Q: What does RPBE//rev-vdW-DF2 give for the reaction C2H2* → CHC* + H* on Si-terminated MnP-type RhSi(011) (axes b < a < c) (remark: not checked against measurements)?
A: The reaction energy relative to isolated adsorbed species, without coadsorbate interactions is 0.77 eV.

Q: What does r2SCAN+rVV10//rev-vdW-DF2 give for AlI* -> Al* + I* on Al/Ir-terminated IrAl (110) (remark: this method puts whole depositions too far uphill)?
A: The reaction energy relative to isolated adsorbed species, without coadsorbate interactions is 0.24 eV.

Q: What does RPBE//rev-vdW-DF2 give for the reaction CH₃C(O)O* + O* → CH₂C(O)O* + OH* on the Ru(101̄1) surface (remark: not checked against measurements)?
A: The reaction energy relative to isolated adsorbed species, without coadsorbate interactions is 1.07 eV.

Q: What does r2SCAN+rVV10//rev-vdW-DF2 give for CH₂NH* dissociation to CHNH* + H* on the CoSi₂(110) surface exposing both Co and Si (remark: not checked against measurements)?
A: The reaction energy relative to isolated adsorbed species, without coadsorbate interactions is 0.15 eV.

Task: estimate the rev-vdW-DF2//r2SCAN+rVV10 result for the reaction AsH3(g) → AsH2* + H* (dissociative adsorption) at the two atoms of one dimer (bare Ge and bare Ge) on 2×1 reconstruction of the clean Si(001) surface (2.36 nm² cell) (remark: not checked against measurements).
Answer: reaction energy from separated reactants to product -1.54 eV

Q: What does optB88-vdW//r2SCAN+rVV10 give for the reaction SiH4 → SiH3* + H* on amorphous HfO₂ with 6.7 OH/nm² (1.19 nm² cell) (remark: not checked against measurements; one patch of a glass that a learned potential made; other bonds change too)?
A: The ΔE, separated reactants → adsorbed products is 0.39 eV.

Q: What does optB88-vdW//r2SCAN+rVV10 give for the reaction MoCl5 → MoCl5* (between the inhibitors) at a full inhibitor layer of benzotriazole (bound by benzotriazole → C6H4N3* + ½ H2; 5.0 per nm²), less one molecule per cell, on pristine (100) surface of TiN (1.78 nm² cell) (remark: not checked against measurements)?
A: The ΔE, separated reactants → adsorbed products is -1.17 eV.

Q: What does rev-vdW-DF2 give for the dissociation of adsorbed O₂ into 2 O adatoms on Rh(111) at a Cp coverage of 1.9 nm⁻² (1.57 nm² cell) (remark: not checked against measurements)?
A: The reaction energy relative to isolated adsorbed species, without coadsorbate interactions is -2.54 eV.